DFT results

Formula  System  Theory  Remark  ΔE_TS (vs. separated reactants) [eV]  Activation barrier relative to the adsorbed state [eV]  ΔE_rxn (separated reactants → adsorbed products) [eV]  Reaction energy from the separated reactants to the separated products [eV]
bare (0001) face of ruthenium  reaction [C5H5N]* + Ru(chd)(CO)3 → [C5H5N]Ru(chd)(CO)2* + CO (Ru(chd)(CO)3 = tricarbonyl(1,3-cyclohexadiene)ruthenium) at a full inhibitor layer of pyridine (bound by pyridine → pyridine*; 2.5 per nm²), surface cell area 1.57 nm²  r²SCAN+rVV10  not checked against measurements  0.89  1.61  0.54  0.63